{"formula": "Bi1 Hf4 Ni4 Sb3", "sg": "Fmm2", "xc": "r2SCAN+D3(BJ)", "length of lattice vector a [angstrom]": 6.303, "b-axis length [angstrom]": 8.095, "lattice parameter c [angstrom]": 19.53, "density [g cm⁻³]": 10.15, "average nearest-neighbor distance ⟨dNN⟩ [angstrom]": 2.564}
{"formula": "Ca6In2O", "sg": "Fm-3m", "xc": "r²SCAN", "length of lattice vector a [angstrom]": 9.955, "density [g cm⁻³]": 3.273, "average nearest-neighbor distance ⟨dNN⟩ [angstrom]": 2.657}
{"formula": "Si4 Ti3 V2", "sg": "P2_1/c", "xc": "r²SCAN", "length of lattice vector a [angstrom]": 6.569, "b-axis length [angstrom]": 6.594, "lattice parameter c [angstrom]": 6.324, "density [g cm⁻³]": 4.597, "average nearest-neighbor distance ⟨dNN⟩ [angstrom]": 2.454, "lattice angle β of the conventional cell [°]": 109.3}
{"formula": "Hg2 Mg1 S1 Te2", "sg": "Cm", "case": "pressurized to 1 GPa", "xc": "HSE06", "length of lattice vector a [angstrom]": 14.65, "b-axis length [angstrom]": 4.446, "lattice parameter c [angstrom]": 6.202, "density [g cm⁻³]": 6.458, "average nearest-neighbor distance ⟨dNN⟩ [angstrom]": 2.594, "shortest center-to-vertex distance in the Mg coordination polyhedron [angstrom]": 2.415}
{"formula": "ordered In0.4Al0.6As0.2P0.8", "sg": "R3m", "case": "under biaxial strain of +0.8% in the (0001) plane", "xc": "HSE06", "length of lattice vector a [angstrom]": 4.045, "lattice parameter c [angstrom]": 49.18, "density [g cm⁻³]": 3.641, "average nearest-neighbor distance ⟨dNN⟩ [angstrom]": 2.429, "shortest center-to-vertex distance in the In coordination polyhedron [angstrom]": 2.513, "distance from In to its farthest first-shell neighbor [angstrom]": 2.560}
{"formula": "Ga2 In2 N7 Sc3", "sg": "I4mm", "xc": "r²SCAN", "length of lattice vector a [angstrom]": 3.185, "lattice parameter c [angstrom]": 31.34, "density [g cm⁻³]": 6.289, "average nearest-neighbor distance ⟨dNN⟩ [angstrom]": 2.177}
{"formula": "Pb1 Te2 Zn1", "sg": "R3m", "case": "under biaxial strain of -1% in the (0001) plane", "xc": "HSE06+D3", "length of lattice vector a [angstrom]": 4.306, "lattice parameter c [angstrom]": 25.98, "density [g cm⁻³]": 6.303, "average nearest-neighbor distance ⟨dNN⟩ [angstrom]": 2.759, "shortest center-to-vertex distance in the Zn coordination polyhedron [angstrom]": 2.564, "distance from Zn to its farthest first-shell neighbor [angstrom]": 2.942}
{"formula": "Ga3 Mo1 Zr4", "sg": "I4/mcm", "case": "pressurized to 8 GPa", "xc": "r²SCAN", "length of lattice vector a [angstrom]": 10.49, "lattice parameter c [angstrom]": 5.162, "density [g cm⁻³]": 7.840, "average nearest-neighbor distance ⟨dNN⟩ [angstrom]": 2.706, "shortest center-to-vertex distance in the Ga coordination polyhedron [angstrom]": 2.581, "distance from Ga to its farthest first-shell neighbor [angstrom]": 2.983}
{"formula": "Ba1 Co1 O2", "sg": "Cmme", "case": "under biaxial strain of +1.5% in the (010) plane", "xc": "PBEsol", "length of lattice vector a [angstrom]": 5.512, "b-axis length [angstrom]": 5.392, "lattice parameter c [angstrom]": 7.773, "density [g cm⁻³]": 6.562, "average nearest-neighbor distance ⟨dNN⟩ [angstrom]": 2.170, "shortest center-to-vertex distance in the Ba coordination polyhedron [angstrom]": 2.687}
{"formula": "C2 Ga1 W3", "sg": "P6_3/mmc", "case": "under biaxial strain of -2.4% in the (0001) plane", "xc": "r²SCAN", "length of lattice vector a [angstrom]": 2.992, "lattice parameter c [angstrom]": 18.75, "density [g cm⁻³]": 14.75, "average nearest-neighbor distance ⟨dNN⟩ [angstrom]": 2.225, "shortest center-to-vertex distance in the Ga coordination polyhedron [angstrom]": 2.773, "distance from Ga to its farthest first-shell neighbor [angstrom]": 2.992}
{"formula": "Hf1 O6 Sc2 Sr1", "sg": "P4/mmm", "xc": "r²SCAN", "length of lattice vector a [angstrom]": 3.935, "lattice parameter c [angstrom]": 8.129, "density [g cm⁻³]": 5.965, "average nearest-neighbor distance ⟨dNN⟩ [angstrom]": 2.129}
{"formula": "ordered Mg0.4Zn0.6Se0.6Te0.4", "sg": "Cm", "xc": "HSE06", "length of lattice vector a [angstrom]": 14.05, "b-axis length [angstrom]": 4.224, "lattice parameter c [angstrom]": 10.40, "density [g cm⁻³]": 4.570, "average nearest-neighbor distance ⟨dNN⟩ [angstrom]": 2.531, "lattice angle β of the conventional cell [°]": 119.8}